Calculated properties

Ag4Sb3S8 (R-3m) was studied in r2SCAN, where its ε2 at 0.5 eV excluding the intraband (Drude) term equals 12, its ε2 at 0.75 eV excluding the intraband (Drude) term equals 2.6, its ε2 at 1 eV excluding the intraband (Drude) term equals 1.5, its ε2 at 1.25 eV excluding the intraband (Drude) term equals 1.2, its ε2 at 1.5 eV excluding the intraband (Drude) term equals 2.6 and its ε2 at 2 eV excluding the intraband (Drude) term equals 4.1.

Within r2SCAN, Ag3Au12In (P-6m2) is found to have an ε2 at 0.5 eV excluding the intraband (Drude) term of 75, an ε2 at 0.75 eV excluding the intraband (Drude) term of 45, an ε2 at 1 eV excluding the intraband (Drude) term of 24, an ε2 at 1.25 eV excluding the intraband (Drude) term of 17, an ε2 at 1.5 eV excluding the intraband (Drude) term of 8.8 and an ε2 at 2 eV excluding the intraband (Drude) term of 4.7.

Within r2SCAN, BaSrGa2Si2 (P63/mmc) is found to have an ε2 at 0.5 eV excluding the intraband (Drude) term of 4.5, an ε2 at 0.75 eV excluding the intraband (Drude) term of 5.3, an ε2 at 1 eV excluding the intraband (Drude) term of 16, an ε2 at 1.25 eV excluding the intraband (Drude) term of 8.8, an ε2 at 1.5 eV excluding the intraband (Drude) term of 5.2 and an ε2 at 2 eV excluding the intraband (Drude) term of 8.7.

Cr2MnAl (P4mm) was studied in r2SCAN, where its ε2 at 3 eV excluding the intraband (Drude) term equals 19 and its ε2 at 5 eV excluding the intraband (Drude) term equals 8.7.

Within r2SCAN, InGa4Bi (P6/mmm) is found to have an ε2 at 0.5 eV excluding the intraband (Drude) term of 102, an ε2 at 0.75 eV excluding the intraband (Drude) term of 80, an ε2 at 1 eV excluding the intraband (Drude) term of 66, an ε2 at 1.25 eV excluding the intraband (Drude) term of 51, an ε2 at 1.5 eV excluding the intraband (Drude) term of 43 and an ε2 at 2 eV excluding the intraband (Drude) term of 34.

Within r2SCAN, Mg5In6Bi (Immm) is found to have an ε2 at 3 eV excluding the intraband (Drude) term of 7.1 and an ε2 at 5 eV excluding the intraband (Drude) term of 1.5.

Within r2SCAN, CrNiRh2 (I4/mmm) is found to have an ε2 at 0.5 eV excluding the intraband (Drude) term of 154, an ε2 at 0.75 eV excluding the intraband (Drude) term of 94, an ε2 at 1 eV excluding the intraband (Drude) term of 65, an ε2 at 1.25 eV excluding the intraband (Drude) term of 46, an ε2 at 1.5 eV excluding the intraband (Drude) term of 36 and an ε2 at 2 eV excluding the intraband (Drude) term of 24.

Within r2SCAN, Hf2CrIn (P4/mmm) is found to have an ε2 at 3 eV excluding the intraband (Drude) term of 25 and an ε2 at 5 eV excluding the intraband (Drude) term of 11.

Ta4Ni2N (Fd-3m) was studied in r2SCAN, where its ε2 at 3 eV excluding the intraband (Drude) term equals 17 and its ε2 at 5 eV excluding the intraband (Drude) term equals 13.

Within r2SCAN, CaCuZnGe2 (I-4m2) is found to have an ε2 at 3 eV excluding the intraband (Drude) term of 19 and an ε2 at 5 eV excluding the intraband (Drude) term of 8.8.

Sc4In2CN (P-3m1) was studied in r2SCAN, where its ε2 at 3 eV excluding the intraband (Drude) term equals 8.4 and its ε2 at 5 eV excluding the intraband (Drude) term equals 8.5.

Ca2Pd4Sn3As (P-4m2) was studied in r2SCAN, where its ε2 at 3 eV excluding the intraband (Drude) term equals 5.5 and its ε2 at 5 eV excluding the intraband (Drude) term equals 7.2.